Relaxed structures from a DFT study of Si on Ga's site near the interface of amorphous SiO2 on amorphous InGaZnO4

They can include metastable forms and reference structures, such as a clean host or a free molecule. Learned potentials proposed many of the starting structures, and made any amorphous part.

A periodic cell (Ga39In40O300Si71Zn40, charge +1), relaxed in HSE06:
490
Lattice="11 11 0 -11 11 0 0 0 26.3236" pbc="T T T"
O 4.768 10.329 0.03
Si -1.666 10.136 0.119
Si 9.337 10.073 0.085
O -3.351 10.001 0.191
O 7.643 9.951 0.18
O 9.787 11.544 0.388
O -4.247 12.925 0.449
O 6.778 12.883 0.393
O 1.553 7.508 0.509
O -1.24 11.596 0.52
O 4.743 14.739 0.507
Zn -2.095 2.156 0.588
Zn 0.456 5.807 0.591
O -6.343 14.755 0.569
Zn 0.328 16.806 0.649
O 1.556 18.442 0.554
O 2.175 2.512 0.724
Ga -4.706 11.179 0.732
Ga 6.307 11.152 0.722
Zn -2.147 13.207 0.651
O -8.821 10.466 0.829
O 2.127 10.494 0.822
O 2.23 13.553 0.754
In -5.528 5.814 0.9
In 5.366 5.808 0.889
O -1.573 17.114 0.939
O -1.449 6.069 0.973
O -4.315 7.486 1.117
O 6.564 7.504 1.12
O -0.97 9.074 1.16
O -0.996 20.047 1.178
In -2.464 18.66 1.826
In -2.34 7.62 1.873
Ga 0.928 8.755 1.9
Zn 3.412 14.659 1.94
Ga 0.932 19.693 1.933
Zn 2.983 3.877 1.987
O -1.948 3.215 2.191
O 1.043 4.735 2.2
In -9.085 12.008 2.201
In 1.848 12.056 2.207
O -1.859 14.25 2.315
O 0.607 15.614 2.279
O -4.956 10.783 2.485
O 6.071 10.785 2.484
O 4.381 16.368 2.645
O 4.299 5.418 2.66
Zn -6.38 9.38 2.748
Zn 4.624 9.392 2.728
O -8.264 8.455 2.842
O 2.684 8.493 2.839
Ga -0.31 3.601 2.879
Si -0.424 14.584 3.019
O -0.028 7.522 3.091
O 0.744 10.351 3.115
O -0.005 18.45 3.092
O 0.754 21.236 3.121
O -5.013 13.838 3.181
O 5.95 13.823 3.185
O 0.439 1.991 3.307
O 3.522 10.942 3.341
O 0.306 13.145 3.301
O -7.485 10.932 3.367
O 3.046 13.498 3.441
O -7.875 13.531 3.452
Zn 7.838 13.487 3.463
O 8.153 8.544 3.649
Zn -3.171 13.505 3.562
Zn 3.64 7.008 3.736
O -2.824 8.556 3.652
Zn 3.666 17.966 3.735
Ga -5.486 15.506 3.785
Ga 5.598 15.511 3.829
O -3.951 5.608 3.922
Zn 0.788 5.919 3.897
Zn -3.591 10.297 3.854
Zn 7.424 10.299 3.871
Zn 0.77 16.864 3.927
In -5.964 12.197 4.023
In 5.053 12.161 4.042
O -4.012 16.586 3.961
Ga -8.758 9.84 4.161
Ga 2.235 9.881 4.151
O -2.441 11.831 4.239
O 8.553 11.843 4.249
O -5.857 8.188 4.276
O 5.125 8.211 4.263
O -0.634 4.521 4.507
O -0.74 15.348 4.474
In -0.36 0.607 4.654
In -0.376 11.621 4.675
In -1.051 19.148 4.749
Zn 6.831 7.393 4.844
In -1.053 8.165 4.793
O 2.409 6.147 4.93
Zn -4.148 7.398 4.856
O 2.42 17.074 4.885
Ga -8.439 13.194 5.186
Ga 2.573 13.207 5.211
O -4.834 10.878 5.275
O 6.17 10.86 5.284
In -2.574 4.939 5.389
O -9.261 11.551 5.402
O 1.715 11.585 5.376
O -6.262 15.556 5.453
O 4.76 15.568 5.461
In -2.696 15.925 5.481
O -3.726 14.102 5.582
O 7.291 14.165 5.57
O -8.374 8.995 5.708
O 2.612 9.031 5.701
O -0.417 9.83 5.729
O -0.451 20.814 5.705
O -2.415 6.956 5.83
O -2.401 17.938 5.811
O -6.735 12.88 5.919
O 4.265 12.874 5.899
Zn -5.941 9.295 5.994
Zn 5.051 9.296 5.989
O 0.186 7.005 6.106
O 0.194 17.954 6.055
O 1.848 14.565 6.25
O -0.886 1.851 6.31
Zn -0.123 3.646 6.347
O 1.87 3.557 6.263
Ga 3.136 4.986 6.279
O -0.909 12.823 6.34
Ga 3.141 15.975 6.281
In -3.086 12.215 6.386
In 7.943 12.263 6.37
Zn -0.14 14.604 6.435
Ga 1.888 7.534 6.515
Ga 1.868 18.528 6.522
Ga -5.404 14.478 6.742
Ga 5.642 14.522 6.754
O -4.767 7.944 6.982
O 6.241 7.939 6.963
In 1.986 10.481 7.248
O -1.548 4.781 7.288
In -9.004 10.473 7.258
O -1.541 15.773 7.279
O 3 6.386 7.439
O -2.804 10.479 7.449
O 8.184 10.511 7.446
O 2.984 17.381 7.428
Ga -0.974 6.613 7.521
Ga -0.98 17.616 7.487
Zn -0.942 9.794 7.609
O -6.767 10.133 7.576
O 4.238 10.142 7.567
O -4.88 12.81 7.626
O 6.126 12.836 7.6
O -4.381 15.88 7.614
Zn -0.954 20.815 7.586
O -4.41 4.904 7.677
Ga -6.507 11.949 7.673
Ga 4.502 11.961 7.662
Ga -3.467 8.832 7.917
Ga 7.532 8.852 7.894
O -7.005 14.889 7.911
O 3.979 14.888 7.897
O 2.73 12.267 8.127
O 1.579 8.614 8.172
O -8.269 12.259 8.165
O -1.777 19.112 8.234
O 1.554 19.602 8.162
O -1.776 8.104 8.273
Zn -0.641 1.645 8.351
Zn -5.3 6.621 8.403
Zn 5.706 6.617 8.388
Zn -0.667 12.616 8.39
O 8.48 13.229 8.442
Ga 2.388 3.017 8.459
O -10.689 10.968 8.451
O 0.318 10.966 8.466
O -2.53 13.211 8.464
Ga 2.385 14.014 8.466
Ga -3.04 4.029 8.612
Ga -3.068 15.001 8.629
O 0.552 3.248 8.739
O 0.541 14.248 8.72
O 0.377 6.143 8.785
O 0.366 17.143 8.762
In 2.292 6.969 9.399
Ga -4.224 12.477 9.43
Ga 6.794 12.493 9.402
In 2.284 17.964 9.396
O -6.661 7.631 9.501
O 4.353 7.635 9.497
O -4.153 9.127 9.615
O 6.849 9.127 9.598
Ga -0.219 4.67 9.668
In -6.254 9.605 9.746
In 4.748 9.615 9.722
O -5.997 11.701 9.692
O 5.012 11.716 9.664
Ga -0.229 15.676 9.654
Zn -6.198 15.078 9.847
Zn 4.814 15.081 9.832
O -2.053 4.895 9.926
O -4.402 14.304 9.929
O 6.611 14.308 9.927
O -2.062 15.886 9.914
Zn 0.917 9.645 10.009
Zn 0.902 20.643 10.003
O 3.102 14.002 10.25
O -7.9 14.008 10.255
O -4.706 6.139 10.43
O -4.705 17.126 10.411
O 3.489 5.554 10.568
O 3.49 16.546 10.563
O -8.161 10.116 10.75
O 2.856 10.122 10.748
O -3.352 11.718 10.847
O 7.645 11.729 10.829
In -2.66 9.689 10.93
In 8.33 9.711 10.914
O -0.705 10.353 10.865
O 10.289 10.358 10.861
In -7.865 12.113 11.019
In 3.15 12.115 11.03
O 1.387 7.991 11.094
O 1.376 18.984 11.083
Ga -3.068 5.838 11.22
Ga -3.07 16.828 11.214
O 0.527 4.966 11.331
Ga -6.225 6.724 11.32
Ga 4.782 6.729 11.31
O 0.525 15.962 11.315
O -1.237 2.502 11.446
O -1.23 13.495 11.444
Zn 2.36 4.281 11.529
Zn 2.36 15.278 11.525
O -2.023 7.271 11.68
O -2.02 18.253 11.678
In -3.255 13.633 11.839
In 7.737 13.644 11.826
Ga -0.419 0.895 11.874
Ga -0.413 11.889 11.88
O 1.279 1.584 12.005
O 1.285 12.582 12.006
O -6.252 8.486 12.055
O 4.754 8.483 12.056
O 5.717 13.493 12.349
In 0.132 6.904 12.355
O -5.277 13.492 12.351
In 0.126 17.9 12.351
Zn -0.442 3.836 12.626
O -3.401 4.626 12.57
Zn -0.433 14.832 12.622
O -3.398 15.62 12.566
In -8.306 8.906 12.735
In 2.702 8.902 12.741
O -3.427 9.48 12.839
O 7.575 9.484 12.824
O 4.578 5.706 13.063
O -7.389 12.134 13.077
O 3.615 12.132 13.086
O 4.57 16.706 13.069
O 2.202 6.852 13.386
O -1.069 11.031 13.438
O 9.929 11.035 13.434
O 2.196 17.853 13.377
O 2.47 4.168 13.458
Zn -2.49 7.888 13.547
Ga -5.248 9.19 13.534
Ga 5.758 9.192 13.529
Si -5.876 12.537 13.545
Si 5.129 12.538 13.548
O 2.462 15.167 13.454
Zn -2.49 18.891 13.532
O -0.757 5.496 13.658
O -0.595 8.374 13.709
O -5.07 11.129 13.67
O 5.937 11.131 13.668
O -0.738 16.487 13.663
O -0.598 19.376 13.7
O -9.631 10.117 13.756
O 1.372 10.115 13.757
Zn -3.092 11.182 13.815
Zn 7.913 11.19 13.809
Si 3.134 5.618 13.893
In -5.032 15.226 13.893
In 5.969 15.227 13.895
Si 3.123 16.618 13.894
In 1.918 2.068 14.01
O -2.763 13.086 14.017
In 1.917 13.066 14.012
O 8.238 13.095 14.017
O -0.134 13.677 14.149
O -0.131 2.685 14.151
Si -0.157 9.862 14.162
Si -0.161 20.863 14.158
O -4.345 7.758 14.409
O 6.664 7.764 14.405
O -6.915 9.213 14.516
O 4.091 9.218 14.515
O -5.87 13.546 14.777
O 5.138 13.545 14.781
Si -1.52 2.546 14.984
Si -1.522 13.541 14.982
Si -1.233 5.453 15.201
Si -1.231 16.446 15.201
O -2.341 6.64 15.416
O -2.335 17.637 15.407
O -1.892 4.023 15.546
O -4.637 5.304 15.525
O 3.444 5.632 15.478
O -1.901 15.018 15.538
O -4.631 16.307 15.519
O 3.421 16.636 15.481
Si -3.989 6.729 15.627
Si -3.981 17.731 15.621
O -0.623 10.013 15.724
O -0.629 21.012 15.719
O -8.883 13.005 15.979
O 2.116 13.004 15.979
O 0.044 5.703 16.139
Si -6.936 9.687 16.082
Si 4.07 9.692 16.082
O -1.259 1.541 16.215
O -1.264 12.54 16.217
O 0.031 16.68 16.16
O -5.609 10.585 16.282
O 5.391 10.598 16.281
O -8.243 10.513 16.511
O 2.76 10.513 16.513
O -3.096 10.775 16.455
O 7.904 10.784 16.455
Si -1.487 11.004 16.659
Si 9.513 11.005 16.657
Si 3.609 5.117 17.01
O -4.339 7.397 17.05
O 6.673 7.399 17.044
Si 3.594 16.116 17.011
O -6.77 8.452 17.093
O 4.244 8.456 17.089
Si -8.523 11.994 17.147
Si 2.478 11.994 17.148
O -6.596 14.737 17.08
O 4.392 14.737 17.063
Si -4.481 11.182 17.244
Si 6.52 11.192 17.244
O -4.685 12.777 17.401
O 6.313 12.786 17.406
O 2.108 4.967 17.618
Si 0.594 5.524 17.632
O 2.099 15.954 17.63
Si 0.584 16.512 17.653
Si -5.732 7.495 17.872
Si 5.281 7.498 17.867
Si -6.033 13.519 17.947
Si 4.962 13.529 17.941
O 4.472 6.114 17.955
O -7.208 12.413 18.014
O 3.79 12.418 18.016
O 4.46 17.109 17.957
O -1.082 10.77 18.192
O 9.922 10.767 18.189
O -9.727 11.916 18.221
O 1.272 11.916 18.22
O 0.574 7.004 18.293
O 0.574 17.999 18.298
O -0.386 4.55 18.479
O -0.393 15.551 18.523
O -4.515 10.525 18.721
O 6.49 10.53 18.719
Si -0.076 0.711 19.05
Si -0.073 11.707 19.054
O -0.91 2.077 19.284
O -5.26 8.076 19.317
O 5.752 8.077 19.313
O -0.901 13.073 19.307
O -5.635 14.072 19.425
O 5.354 14.104 19.41
O 2.609 8.13 19.596
O 2.61 19.108 19.614
Si -0.643 3.588 19.748
Si 1.178 7.383 19.726
Si 1.166 18.384 19.733
Si -0.643 14.579 19.787
Si -5.123 9.6 19.888
Si 5.89 9.6 19.887
O -6.645 9.968 20.32
O 4.37 9.967 20.325
O 3.128 3.952 20.451
O 0.192 8.381 20.526
O -10.728 11.036 20.466
O 0.278 11.019 20.461
O 3.126 15.001 20.454
O 0.18 19.402 20.507
O 1.404 6.024 20.555
O 1.358 17.033 20.584
O 0.66 3.526 20.686
O -1.863 4.144 20.679
O 0.66 14.525 20.727
Si -6.289 14.828 20.672
Si 4.71 14.859 20.663
O -1.873 15.108 20.728
O 5.237 5.352 20.853
Si -7.656 8.838 20.863
Si 3.348 8.841 20.854
O 5.256 16.375 20.859
Si 1.795 4.565 21.09
Si 1.788 15.582 21.112
O -4.263 9.767 21.237
O 6.757 9.764 21.231
Si 0.63 9.722 21.335
Si 0.621 20.732 21.331
O 4.056 7.668 21.734
O -8.806 9.601 21.704
O 2.204 9.602 21.703
O -6.929 7.682 21.752
O -6.003 14.013 22.037
O 4.995 14.023 22.015
Si -5.97 6.421 22.065
Si 5.008 6.406 22.051
Si -2.148 3.991 22.261
Si -2.164 14.961 22.309
O 6.485 6.948 22.376
O -4.497 6.959 22.406
O 7.579 14.044 22.498
O -3.435 14.018 22.572
O 1.934 4.716 22.685
O -0.14 9.82 22.729
O 1.944 15.733 22.706
O -0.157 20.807 22.723
Si -4.22 10.362 22.756
Si 6.774 10.363 22.75
O 6.114 11.837 22.819
O -2.093 19.025 22.834
O -2.077 8.059 22.881
O -4.913 11.819 22.861
O -0.821 3.446 22.999
O -2.436 5.429 23.015
Si -4.873 13.413 23.007
Si 6.155 13.43 22.954
O -2.641 10.623 23.054
O 8.348 10.587 23.095
O -0.836 14.436 23.059
O -2.472 16.404 23.056
Si -3.132 6.898 23.219
Si -3.162 17.889 23.201
O 4.374 5.583 23.326
O 4.395 16.587 23.332
Si -1.543 9.507 23.412
Si 9.448 9.457 23.404
O -4.854 9.358 23.827
O 6.086 9.382 23.81
Si 2.923 5.081 23.888
Si 2.949 16.084 23.9
O -5.206 13.846 24.538
O 5.854 13.871 24.488
Si -0.407 3.458 24.566
Si -0.422 14.478 24.627
O 2.35 6.378 24.694
O 2.388 17.359 24.736
O 0.76 2.375 24.817
O 2.976 3.729 24.8
O -3.417 6.925 24.824
O 3.001 14.723 24.798
O -3.472 17.948 24.8
O 0.751 13.404 24.896
O -1.284 9.521 24.998
O -1.297 20.39 24.989
O -8.161 9.08 25.119
O 2.824 9.123 25.086
O -7.999 11.938 25.116
O 2.998 11.96 25.132
O -0.08 4.949 25.165
O -0.116 15.977 25.195
O -1.832 3.193 25.326
Si 2.265 2.386 25.429
Si 2.277 13.409 25.45
O -1.848 14.207 25.389
In -2.253 5.296 25.605
In -4.795 8.479 25.63
In 6.143 8.472 25.6
In -2.329 16.306 25.575
Si 2.736 7.601 25.685
Si 2.761 18.567 25.744
Si -7.815 10.493 25.89
Si 3.161 10.512 25.899
Si 6.051 14.201 26.046
Si -5.039 14.218 26.098
O -6.68 7.281 26.22
O 4.286 7.287 26.15
O -4.062 4.558 26.295
O -6.201 10.329 26.319
O -4.13 15.571 26.303
